Computed values

Ni₃P(100) [I4̄]/Co₂Al₉(001) [P2₁/c] by r2SCAN+rVV10 -> ideal work of separation 3.58 J m⁻², shortest nearest-neighbor distance across the interface 2.18 Å, contact potential difference (CPD) 0.34 eV
La₂Hf₂O₇(110) [Fd3̄m]/LaP(100) [Fm3̄m] heterojunction by r2SCAN+rVV10 with HSE06 band edges -> valence band offset of La₂Hf₂O₇ with respect to LaP -3.02 eV, conduction band offset of La₂Hf₂O₇ with respect to LaP 2.81 eV
P-4m2 HgCdTe2(112) [zincblende (110)] on P-4m2 InGaSb2(112) [zincblende (110)], fit 4 by hybrid DFT (HSE06) (remark: not checked against measurements) -> valence band offset of HgCdTe₂ with respect to InGaSb₂ -0.51 eV, conduction band offset of HgCdTe₂ with respect to InGaSb₂ -0.17 eV
ZrRuSi on BAs(001) by r2SCAN with HSE06 band edges (remark: this method failed its lab check) -> n-type Schottky barrier height 0.77 eV, p-type Schottky barrier height 0.99 eV